DFT results

At the DFT-PBEsol level, CoNi3Si4 (Pm) (+1% biaxial strain in the (100) plane) shows a largest Ni–ligand distance in the first coordination shell of 2.724 Å and an out-of-plane strain ε_⊥ for the (100) orientation of -1.047 %.
According to DFT-PBE, NiAl2 (Immm) has a largest Ni–ligand distance in the first coordination shell of 2.730 Å.
At the DFT-PBE level, MoPt2-type VNi2 (at 3 gigapascals) shows a largest Ni–ligand distance in the first coordination shell of 2.543 Å and a volume change of -1.384 %.
At the DFT-PBEsol level, CoNi3Si8 (C2/m) (-1% biaxial strain in the (100) plane) shows a largest Ni–ligand distance in the first coordination shell of 2.347 Å and an out-of-plane strain ε_⊥ for the (100) orientation of 0.629 %.
According to DFT-PBE, Fe2PtNi5 (Pmmm) (-1% (001) biaxial strain) has a largest Ni–ligand distance in the first coordination shell of 2.611 Å and an out-of-plane strain ε_⊥ for the (001) orientation of 1.124 %.
According to DFT-PBE, Pt3NiGe2Si2 (Pm) ([010] axis strained uniaxially by +2.4%) has a largest Ni–ligand distance in the first coordination shell of 3.004 Å and a mean strain normal to the load axis of -0.828 %.
At the DFT-PBE level, orthorhombic NiGe (at 6 gigapascals) shows a largest Ni–ligand distance in the first coordination shell of 2.765 Å and a volume change of -4.006 %.
According to DFT-PBEsol, Cu2NiSn (Pmmn) has a largest Ni–ligand distance in the first coordination shell of 2.808 Å.
According to DFT-PBE, Au2Ni3Sn2 (Cm) ([010] axis strained uniaxially by -1.6%) has a largest Ni–ligand distance in the first coordination shell of 2.798 Å and a mean strain normal to the load axis of 0.682 %.
According to DFT-PBEsol, Ir5Ni3Ge4 (Pmm2) has a largest Ni–ligand distance in the first coordination shell of 3.106 Å.
According to DFT-PBEsol, Co2Pt5NiSi8 (Cm) (-1% uniaxial strain along [100]) has a largest Ni–ligand distance in the first coordination shell of 2.791 Å and a mean strain normal to the load axis of 0.324 %.
According to DFT-r2SCAN, cementite-type Ni3C has a largest Ni–ligand distance in the first coordination shell of 1.966 Å.
At the DFT-PBE level, Ni3Cu3Sn2 (Amm2) (-2.4% (100) biaxial strain) shows a largest Ni–ligand distance in the first coordination shell of 2.751 Å and an out-of-plane strain ε_⊥ for the (100) orientation of 2.241 %.
At the DFT-PBEsol level, CoNi2Si6 (Immm) shows a largest Ni–ligand distance in the first coordination shell of 2.328 Å.
At the DFT-PBEsol level, Ag2NiSn (Pmmn) shows a largest Ni–ligand distance in the first coordination shell of 2.959 Å.
According to DFT-PBE, PtNiSi2 (Pmn21) (-2.4% (010) biaxial strain) has a largest Ni–ligand distance in the first coordination shell of 2.892 Å and an out-of-plane strain ε_⊥ for the (010) orientation of 2.649 %.
According to DFT-PBEsol, PdNi6 (Immm) (+1.6% (010) biaxial strain) has a largest Ni–ligand distance in the first coordination shell of 2.875 Å and an out-of-plane strain ε_⊥ for the (010) orientation of -2.172 %.
According to DFT-PBEsol, CoNi2Cu (P2/m) ([010] axis strained uniaxially by -2.4%) has a largest Ni–ligand distance in the first coordination shell of 2.484 Å and a mean strain normal to the load axis of 0.677 %.
At the DFT-PBEsol level, PtNi3GeSi3 (Pm) (at 8 gigapascals) shows a largest Ni–ligand distance in the first coordination shell of 2.774 Å and a volume change of -4.013 %.
According to DFT-PBEsol, LaNiAl2 (Cmmm) (+0.75% biaxial strain in the (001) plane) has a largest Ni–ligand distance in the first coordination shell of 2.534 Å and an out-of-plane strain ε_⊥ for the (001) orientation of -0.571 %.